Formula	System	Theory	Remark	Result
α-cristobalite SiO2(101) with 4.9 single silanols per nm²	reaction O-ZnCl* + H → O-Zn* + HCl (ligand's removal by a hydrogen atom; following O-H* + ZnCl2 → O-ZnCl* + HCl; the grafted Zn is bonded to one O and one OH of the surface), 1.63 nm² cell	r²SCAN+rVV10	-	zero-point vibrational contribution to the activation energy out of the adsorbed precursor state 0.05 eV; ZPE(TS) − ZPE(separated reactants) 0.06 eV; zero-point vibrational energy (ZPVE) correction to the adsorption energy of the reactant before it reacts 0.01 eV; zero-point vibrational energy (ZPVE) correction to the reaction energy between separated reactants and separated products 0.13 eV
GaN (000-1) surface, 2×2, Ga adatoms, otherwise adsorbate-free	reaction NH2N(CH3)2(g) → NH2* + N(CH3)2* (dissociative adsorption; NH2 goes to the N rest atom and N(CH3)2 to the Ga adatom) at an adatom and the nearest rest atom (bare Ga and bare N), 1.05 nm² surface cell	r²SCAN+rVV10	-	zero-point vibrational contribution to the activation energy out of the adsorbed precursor state -0.08 eV; ZPE(TS) − ZPE(separated reactants) 0.02 eV; zero-point vibrational energy (ZPVE) correction to the adsorption energy of the reactant before it reacts 0.10 eV; ZPE correction to the reaction energy, separated reactants → product 0.02 eV
β-Si3N4(0001) with 6.0 NH2 and 6.0 NH per nm²	reaction N-H* + BEt3 → N-BEt2* + C2H6 (first ligand exchange), 1.50 nm² cell	r²SCAN+rVV10	-	ZPVE correction to ΔE‡ referenced to the adsorbed reactants -0.15 eV; ΔZPE (separated reactants → transition state) -0.05 eV; ΔZPE of adsorption prior to reaction 0.10 eV; change in zero-point energy from isolated reactants to isolated products 0.03 eV
am-HfO2 with 6.7 F per nm² of surface	ligand transfer F* + AlCl3 → Cl* + AlFCl2, which hands Cl to a top Hf atom (originally bonded to 5 F and 1 O), 1.19 nm² surface cell	r²SCAN+rVV10	one patch of a glass that a learned potential made; the saddle may be that of another motion; the surface is metastable, as it has a lower form	ZPE correction to Ea (from the adsorbed state) -0.01 eV; ΔZPE of the transition state relative to the separated reactants 0.04 eV
otherwise bare InP(110)	reaction H2(g) + Cl* → H* + HCl(g) (exchange with a surface group; the molecule's H atom bonds to the surface group's Cl atom, and the rest of the molecule stays on the surface) at a surface In atom, with an H-terminated P neighbour, 1.47 nm² supercell	r²SCAN+rVV10	the saddle covers only part of the step	zero-point vibrational correction to Ea, from the start of the path -0.01 eV; ZPE(TS) − ZPE(separated reactants) 0.05 eV
Si0.5Ge0.5(100)-(2×1):H (one H per dimer atom)	etch step (*Ge)2(*SiH)Ge• + COF2(g) → (*Ge)2(*SiH)GeF + COF(g) (the dangling bond taking F from COF2), 1.22 nm² surface cell	r²SCAN+rVV10	one random arrangement of the alloy	barrier ZPE correction (referenced to the adsorbed initial state) -0.08 eV; ΔZPE (separated reactants → TS) -0.07 eV; zero-point vibrational energy (ZPVE) correction to the pre-reaction adsorption energy 0.01 eV; zero-point contribution to ΔE_rxn from separated reactants to separated products -0.10 eV
clean Ge(001) 2×1	reaction GeH3SiH3(g) → GeH2SiH3* + H* (dissociative adsorption) at the two atoms of one dimer (bare Ge and bare Ge), 2.56 nm² surface cell	r²SCAN+rVV10	-	zero-point vibrational contribution to the activation energy out of the adsorbed precursor state -0.04 eV; ZPE(TS) − ZPE(separated reactants) -0.03 eV; zero-point vibrational energy (ZPVE) correction to the adsorption energy of the reactant before it reacts 0.01 eV; ZPE correction to the reaction energy, separated reactants → product 0.02 eV
otherwise H-covered Si(001)-2×1	reaction CH3* + H* → CH4(g) (recombinative desorption) at facing atoms of two dimer rows (Si-CH3 and Si-H), 2.36 nm² cell	r²SCAN+rVV10	-	zero-point vibrational energy correction to the activation barrier -0.07 eV; ZPVE correction to the reaction energy to the separated products 0.02 eV
(2×2) reconstruction of clean GaAs(111)A	reaction CCl4(g) → CCl3* + Cl* (dissociative adsorption; CCl3 goes to the As atom and Cl to the Ga atom) at two bonded surface atoms (bare Ga and bare As), 1.66 nm² surface cell	r²SCAN+rVV10	-	zero-point vibrational contribution to the activation energy out of the adsorbed precursor state -0.03 eV; ZPE(TS) − ZPE(separated reactants) -0.02 eV; zero-point vibrational energy (ZPVE) correction to the adsorption energy of the reactant before it reacts 0.01 eV; ZPE correction to the reaction energy, separated reactants → product 0.00 eV